First-principles data

amorphous InGaZnO4 (cooled at 270 K/ps), O atom (bonded to 1 In and 1 Ga; to 1 In and 2 Ga without the defect; 2.62 Å from the defect) at an O vacancy (charge +2; the missing O was bonded to 2 In and 1 Ga; nearest metals In at 2.6 Å, In at 2.6 Å, Zn at 2.8 Å, In at 2.9 Å and Ga at 3.1 Å) / HSE06 on r2SCAN geometries (remark: such values missed their lab check; a learned potential made the glass) / ¹⁷O QCC (C_Q): 4.92 MHz